At the optB88-vdW level, silica (SiO2) (Pna2_1) (under +1.5% shear between [100] and [010]) (remark: doubtful) shows a mh* (harmonic average over directions) of 2.342 mₑ.